Calculated properties

When an O atom (bonded to 4 In; 3.21 Å from the defect) at an O vacancy holding one H (charge +1; as H on metal; the missing O was bonded to 2 In and 1 Zn; nearest metals Zn at 1.8 Å, In at 2.1 Å, In at 2.6 Å, In at 3.7 Å and Zn at 3.8 Å) in amorphous oxide of In and Zn in the atomic ratio 2:1 is calculated with HSE06 on r2SCAN geometries (remark: such values missed their lab check; a learned potential made the glass; includes a lasting rearrangement of the glass), the electric quadrupole coupling constant C_Q of the O-17 nucleus is -2.89 MHz.
We ran HSE06 ΔSCF on r2SCAN+rVV10 geometries on an N atom (in C6H18N3Ti; bonded to 2 C and Ti) of reacted Ti(NMe2)4 (split into C6H18N3Ti (on N and Si) and C2H6N (on Si)) on clean β-Si3N4(0001) surface (surface coverage 0.67 nm⁻²) (remark: its lab check passed, but had no case like this; the surface is metastable, as it has a lower form; other products may be lower) and found that its E_B(N 1s) (adsorbate-free surface E_vac = 0, calibrated to one experimental line) is 403.44 eV and its N 1s CLS relative to the substrate component is 0.78 eV.
We ran hybrid DFT (HSE06) on a Cl_{S}-Ag_{Zn} pair in zinc-blende SZn (No. 216) (ground-state structure at each charge state q) (remark: not checked against measurements) and found that its ε(+1/0) − E_VBM at ΔV/V = -1.5% (hydrostatic) is 0.180 eV, its ε(+1/0) − E_VBM at ΔV/V = +1.5% (hydrostatic) is 0.199 eV, its defect level (+1/0) above E_v with -2% biaxial strain in the (001) plane, in the energetically preferred orientation is 0.170 eV, its defect level (+1/0) above E_v with +2% biaxial strain in the (001) plane, in the energetically preferred orientation is 0.170 eV, its CTL (+1/0) from the valence band edge at -1% strain, [110] uniaxial loading, most favourable orientation is 0.168 eV and its CTL (+1/0) from the valence band edge at +1% strain, [110] uniaxial loading, most favourable orientation is 0.195 eV.
We ran HSE06 on r2SCAN+rVV10 geometries on Na/Y co-substituted ZnO in the layered hexagonal phase, kept flat, with cation-site fractions of 4.17% and 4.17%, respectively (0 GPa, Zn44Na2Y2O48 quasirandom supercell, single configuration) (remark: not checked against measurements) and found that its energy difference from the wurtzite phase, E − E_wurtzite is 106.5 meV per formula unit.
We ran binary-encounter-Bethe (BEB) theory on G0W0 levels//ωB97X-D3(BJ) on gaseous PMe (name: methylphosphorus) (remark: not checked against measurements) and found that its electron-impact ionisation rate coefficient for Maxwellian electrons at kT = 2 eV is 3.4e-16 m³/s, its electron-impact ionisation rate coefficient for Maxwellian electrons at kT = 3 eV is 2.3e-15 m³/s, its electron-impact ionisation rate coefficient for Maxwellian electrons at kT = 5 eV is 1.3e-14 m³/s and its electron-impact ionisation rate coefficient for Maxwellian electrons at kT = 10 eV is 5.9e-14 m³/s.
When diffusion of the interstitial F along the coincidence interface of Si-terminated NiSi2(111) with Ti-terminated TiN(111) (7:12 surface unit cells, twist angle 10.9°, in-plane strain in TiN of -2.8% and -2.8%) is calculated with DFT (r2SCAN) (remark: this method missed its lab check; an idealized interface), the energy change on moving the defect from bulk NiSi2 to the boundary (negative if energetically favourable) is -2.59 eV.
When an ordered alloy with scandium at a site fraction x = 1/4 on the aluminum sublattice of AlN (aluminum nitride) (No. 186) (wurtzite, charge-neutral Al3ScN4 supercell, space group P3m1, Sc occupying entire (0001) planes) is calculated with DFT (r2SCAN) (remark: a metastable form, as the cell has a lower one with no load), the mean lattice parameter ⟨a⟩ (host-cell basis) is 3.194 Å and the average lattice parameter c referred to the host unit cell is 5.133 Å.
We ran r2SCAN with HSE06 band edges on interstitial Fe in ZrO2 (P42/nmc) (in the growth that favours it most, with chemical potentials relative to the elements of 0 eV for Fe) (remark: a lower state may be missing; not checked against measurements) and found that its defect formation energy ΔH_D,q (q = -1, E_F = E_V) is 9.55 eV and its defect formation energy ΔH_D,q (q = -2, E_F = E_V) is 14.96 eV.
When the reactant complex of the gas-phase protolysis YCl3 + N2H4 → Y(NH2NH)Cl2 + HCl (singlet) is calculated with r2SCAN-D4//ωB97X-D3(BJ) (remark: not checked against measurements), the ΔH(298 K) relative to separated reactants is -153.6 kJ/mol.
We ran DFT (PBEsol) on a 3-atom Mg cluster on Al(111) (lowest form found, unreacted with the surface) (remark: the same calculation in r2SCAN+rVV10 missed its lab check; a much lower form may have been missed; the program warned about an electronic state) and found that its energy gain per atom on clustering of isolated adatoms (positive if clustering is favorable) is 0.23 eV, its detachment energy of one atom to an isolated adatom is 0.42 eV, its formation energy per metal atom (reference: bulk metal) is 0.29 eV and its E_b = (E_slab + n E_atom − E_cluster/slab)/n is 1.43 eV.
We ran optB88-vdW//rev-vdW-DF2 on c-CCCH2CH2CH(O)CCH2CH/Ir(100) (remark: the same calculation in rev-vdW-DF2 missed its lab check) and found that its ΔE_form with H2O, CH4 and H2 gases as the energy reference is 6.60 eV.
When a Sn_{Si}-Pt_{Si} pair in diamond cubic Si (No. 227) (charge -1, spin 1/2, about C1 symmetry, nucleus: Si with 1 Pt at 2.31 Å and 3 Si at 2.32 to 2.38 Å, 2.31 Å from the atom with the most spin) is calculated with DD-PBE0 on HSE06 geometries (remark: sensitive to the k-mesh), the net spin within the atom's Voronoi cell is 0.129 electrons.
When intact adsorbed OH on adsorbate-free W (110) facet (surface coverage 0.88 nm⁻²) is calculated with r2SCAN on r2SCAN+rVV10 geometries, the Φ (with adsorbate) is 4.45 eV.
When the acid attack by aqueous H3O⁺ on Si(OH)3-OH that hydrolyzes its Si-O bond (microsolvated by 2 extra waters, 1 mol/L etchant, associative route) is calculated with PBE0-D3(BJ)/SMD//B3LYP-D4 (remark: this method missed its lab check; the change with temperature is unreliable; probably too high, as the hydronium must stay beside the bond), the log10 of the per-bond transition state theory rate in s⁻¹ at 80 °C in 1 M etchant is 3.0 and the log10 of the per-bond transition state theory rate in s⁻¹ at 160 °C in 1 M etchant is 3.3.
When the reaction CoCp(CO)2(g) + 5/2 HCHO(g) → Co(s) + 5/2 C2H2(g) + 9/2 CO(g) + 5/2 H2(g) is calculated with ωB97M-V with measured sublimation enthalpies (remark: this method missed its lab check), the ΔH_rxn(298 K) is 4.69 eV.
When an H atom (neighbours Ga at 1.70 Å (which has 4 O), In at 1.83 Å (4 O); nearest O at 2.25 and 2.50 Å) at an O vacancy with one H 2.4 Å away (charge 0; as H on metal; the missing O was bonded to 2 In and 1 Ga; the metals nearest to the vacant site are Ga at 1.7 Å, In at 2.0 Å, In at 2.6 Å, In at 3.1 Å and Ga at 3.5 Å) in amorphous In-Ga oxide (In:Ga = 1:2) is calculated with DFT (r2SCAN) (remark: a learned potential made the glass; this form is never the stable one in HSE06), the integrated s spin density within the atom's PAW sphere is 0.006 electrons.
When the reaction Mg* + 2 HCl(g) + 2 CH3CN(g) → Mg vacancy holding 2 H + MgCl2(CH3CN)2(g) at a top Mg atom (originally bonded to 5 O) on bare MgO(100) (1.41 nm² cell) is calculated with ωB97M-V//r2SCAN+rVV10 (remark: not checked against measurements), the ΔE_overall per atom removed is -0.79 eV.
We ran PBEsol on HSE06 geometries on a Sc_{Hf}-Al_{Hf} pair in monoclinic HfO2 (No. 14) (spin-1/2 center with charge -1 and roughly C1 symmetry) (remark: this charge is never the stable one) and found that its total aluminum spin population is 0.00 electrons, its total hafnium spin population is -0.01 electrons, its total oxygen spin population is 1.01 electrons and its total scandium spin population is 0.01 electrons.
We ran DFT (r2SCAN) on a Sb_{i} center in NiSi2 (nickel silicide) (No. 225) (remark: not checked against measurements; it pushes an atom of Si off its site) and found that its solution energy of Sb relative to bulk Sb is 6.48 eV.
We ran hybrid DFT (HSE06) on S on Ge's site next to interstitial O in diamond-cubic Ge (Fd-3m) (in its lowest form at each charge) and found that its lowest eigenvalue of the elastic dipole tensor in charge state 0 (positive for lattice expansion) is -1.6 eV, its second-largest principal component of the elastic dipole tensor for charge state 0 (positive if the defect expands the lattice) is 6.3 eV and its largest eigenvalue of the defect force-dipole tensor at charge 0 (positive when the defect expands the lattice) is 15.9 eV.
We ran HSE06 ΔSCF on r2SCAN+rVV10 geometries on a Br atom (in AlBr; bonded to Al) of the adsorbed product of the step O-H* + O-AlBr2* → (O)2AlBr* + HBr (earlier: AlBr3 monomer binds at O-H and loses Br as HBr) on amorphous SiO2 surface at a coverage of 4.1 OH per nm² (surface coverage 0.69 nm⁻²) (remark: its lab check passed, but had no case like this; one small patch, and a learned potential made the glass; the surface is metastable, as it has a lower form; the product may have lower forms) and found that its E_B(Br 3d5/2) (adsorbate-free surface E_vac = 0, calibrated to one experimental line) is 75.14 eV.
When the reaction CH3CH2I* → CH2CH2I* + H* on Ru(0001) precovered with 9.8 O per nm² (1.02 nm² cell) is calculated with harmonic transition-state theory on rev-vdW-DF2 (remark: this method missed its lab check on clean surfaces' barriers; the barrier may be too high, as the path starts above the reactants' lowest state; any barrier to entering the layer is left out), the log10(reaction probability per collision from the gas) at 300 °C, site blocking by the layer ignored is -4.0.
We ran HSE06 on r2SCAN geometries on an In atom (bonded to 5 O; 2.81 Å from the defect) at interstitial H (charge -1; as H on metal; nearest metals In at 1.8 Å, Zn at 1.9 Å, In at 2.8 Å, Zn at 2.9 Å and In at 2.9 Å) in amorphous oxide of In and Zn in the atomic ratio 5:1 (remark: such values missed their lab check, which had only other elements; a learned potential made the glass; usually not the lowest form at this charge) and found that its ¹¹⁵In C_Q is 110 MHz.
When an O atom (of a hydroxyl; neighbours Ga at 1.91 Å (which has 4 O), Zn at 2.06 Å (4 O), Zn at 2.15 Å (4 O); H at 0.980 Å; 0.98 Å from the defect) at interstitial H (charge -1; as a hydroxyl; nearest metals Ga at 2.4 Å, Zn at 2.4 Å, Zn at 2.5 Å, Zn at 2.6 Å and Zn at 2.7 Å) in amorphous Ga-Zn oxide (Ga:Zn = 1:2) is calculated with HSE06 ΔSCF on r2SCAN geometries (remark: a learned potential made the glass; metals trap two of the electrons, and in HSE06 such forms are almost never as stable as charge +1; without the cell's charged background, about 0.2 eV higher per unit of positive charge), the O 1s core-level binding energy shift relative to the O average in the defect-free film is 1.87 eV.